Compound & Symmetry & Case & Method & Lattice constant a [angstrom] & Unit-cell parameter c [angstrom] & Volumetric mass density [g cm⁻³] & Mean nearest-neighbour distance [angstrom] & Shortest bond length from Sr to its first coordination sphere [angstrom] & Maximum first-shell bond length around strontium [angstrom] \\
\hline
SrCu & R-3m & -0.75% biaxial strain in the (0001) plane & r²SCAN & 4.261 & 23.55 & 4.067 & 2.823 & 3.185 & 3.190 \\